compound	symmetry	system	theory	result
ordered CdSe₀.₇₅Te₀.₂₅	Cm, monoclinic	+3.38% shear strain between [010] and [100]	PET-OMAD-S (machine-learned potential)	strain energy per atom 1.069 meV per atom; shear stress 0.344 GPa
Hf1 S8 Sn2 Zr1	C2/m, monoclinic	+1% uniaxial strain along [010]	PBE	strain energy per atom 0.419 meV per atom; longitudinal stress in uniaxial tension (+) or compression (−) 0.592 GPa